First-principles data

Within ωB97M-V//ωB97X-D3(BJ), gaseous ZrCl(NH2) (name: amidochlorozirconium) (remark: a ground state's spin is unsure) is found to have a ΔE for cation relaxation from the neutral equilibrium structure of -0.20 eV and a change in anion energy upon geometry optimization from the neutral structure of -0.11 eV.

Within ωB97M-V//ωB97X-D3(BJ), gaseous TeOF4 (name: tetrafluorooxotellurium) is found to have a ΔE for cation relaxation from the neutral equilibrium structure of -0.85 eV and a change in anion energy upon geometry optimization from the neutral structure of -1.47 eV.

gaseous Me2NNH2 (name: 1,1-dimethylhydrazine) was studied in ωB97M-V//ωB97X-D3(BJ), where its ΔE for cation relaxation from the neutral equilibrium structure equals -1.62 eV.

Within ωB97M-V//ωB97X-D3(BJ), gaseous ZrFCl3 (name: trichlorofluorozirconium) is found to have a ΔE for cation relaxation from the neutral equilibrium structure of -0.70 eV and a change in anion energy upon geometry optimization from the neutral structure of -0.68 eV.

gaseous W(NH3) (name: amminetungsten) was studied in ωB97M-V//ωB97X-D3(BJ), where its ΔE for cation relaxation from the neutral equilibrium structure equals -0.02 eV.

Within ωB97M-V//ωB97X-D3(BJ), gaseous Ru(PF3)2 (name: bis(trifluorophosphine)ruthenium) (remark: a ground state's spin is unsure) is found to have a ΔE for cation relaxation from the neutral equilibrium structure of -0.63 eV and a change in anion energy upon geometry optimization from the neutral structure of -0.48 eV.

gaseous SFBr (name: bromofluorosulfur) was studied in ωB97M-V//ωB97X-D3(BJ), where its ΔE for cation relaxation from the neutral equilibrium structure equals -0.18 eV and its change in anion energy upon geometry optimization from the neutral structure equals -1.61 eV.

Within ωB97M-V//ωB97X-D3(BJ), gaseous AlMe(SMe) (name: (methanethiolato)(methyl)aluminium) is found to have a ΔE for cation relaxation from the neutral equilibrium structure of -0.84 eV and a change in anion energy upon geometry optimization from the neutral structure of -0.38 eV.

Within ωB97M-V//ωB97X-D3(BJ), gaseous Ti(NCO)4 (name: tetrakis(isocyanato)titanium) is found to have a ΔE for cation relaxation from the neutral equilibrium structure of -0.39 eV and a change in anion energy upon geometry optimization from the neutral structure of -0.67 eV.

gaseous InMe2 (name: dimethylindium) was studied in ωB97M-V//ωB97X-D3(BJ), where its ΔE for cation relaxation from the neutral equilibrium structure equals -1.08 eV and its change in anion energy upon geometry optimization from the neutral structure equals -0.37 eV.

gaseous RhCp(NCMe) (name: (acetonitrile)(cyclopentadienyl)rhodium) was studied in ωB97M-V//ωB97X-D3(BJ), where its ΔE for cation relaxation from the neutral equilibrium structure equals -0.30 eV.

gaseous Si(iBu)F2 (name: difluoro(isobutyl)silicon) was studied in ωB97M-V//ωB97X-D3(BJ), where its ΔE for cation relaxation from the neutral equilibrium structure equals -1.42 eV and its change in anion energy upon geometry optimization from the neutral structure equals -0.72 eV.

gaseous V(OiPr)3 (name: triisopropoxovanadium) was studied in ωB97M-V//ωB97X-D3(BJ), where its ΔE for cation relaxation from the neutral equilibrium structure equals -0.89 eV and its change in anion energy upon geometry optimization from the neutral structure equals -0.75 eV.

gaseous SnH2(CF3) (name: dihydrido(trifluoromethyl)tin) was studied in ωB97M-V//ωB97X-D3(BJ), where its ΔE for cation relaxation from the neutral equilibrium structure equals -0.95 eV and its change in anion energy upon geometry optimization from the neutral structure equals -0.64 eV.

Within ωB97M-V//ωB97X-D3(BJ), gaseous CoO2 (name: cobalt dioxide) (remark: a ground state's spin is unsure; spin-contaminated; lacks the spin-orbit correction) is found to have an energy change on relaxation and rearrangement of the cation after vertical ionization of -1.86 eV.

Within ωB97M-V//ωB97X-D3(BJ), gaseous Mo(O)HCl (name: chlorohydridooxomolybdenum) is found to have an energy change on relaxation and rearrangement of the cation after vertical ionization of -1.36 eV and a change in anion energy upon geometry optimization from the neutral structure of -0.07 eV.

Within ωB97M-V//ωB97X-D3(BJ), gaseous HfClBr2 (name: dibromochlorohafnium) is found to have a ΔE for cation relaxation from the neutral equilibrium structure of -0.22 eV and a change in anion energy upon geometry optimization from the neutral structure of -0.03 eV.

gaseous MoCl2 (name: molybdenum dichloride) was studied in ωB97M-V//ωB97X-D3(BJ), where its ΔE for cation relaxation from the neutral equilibrium structure equals -0.20 eV and its change in anion energy upon geometry optimization from the neutral structure equals -0.68 eV.

gaseous H2SO4 (name: sulfuric acid) was studied in ωB97M-V//ωB97X-D3(BJ), where its ΔE for cation relaxation from the neutral equilibrium structure equals -0.90 eV.

gaseous RuH2(CO)3 (name: tricarbonyldihydridoruthenium) was studied in ωB97M-V//ωB97X-D3(BJ), where its energy change on relaxation and rearrangement of the cation after vertical ionization equals -1.58 eV and its change in anion energy upon geometry optimization from the neutral structure equals -0.19 eV.

Within ωB97M-V//ωB97X-D3(BJ), gaseous NH2Cl (name: chloroamine) is found to have a ΔE for cation relaxation from the neutral equilibrium structure of -0.80 eV.

Within ωB97M-V//ωB97X-D3(BJ), gaseous HfF2(OH)2 (name: difluorodihydroxohafnium) is found to have a ΔE for cation relaxation from the neutral equilibrium structure of -0.80 eV.

Within ωB97M-V//ωB97X-D3(BJ), gaseous PtO (name: platinum monoxide) is found to have a ΔE for cation relaxation from the neutral equilibrium structure of 0.00 eV and a change in anion energy upon geometry optimization from the neutral structure of -0.02 eV.

Within ωB97M-V//ωB97X-D3(BJ), gaseous RhClBr2 (name: dibromochlororhodium) (remark: a ground state's spin is unsure; the ion may have a lower form) is found to have a ΔE for cation relaxation from the neutral equilibrium structure of -0.03 eV.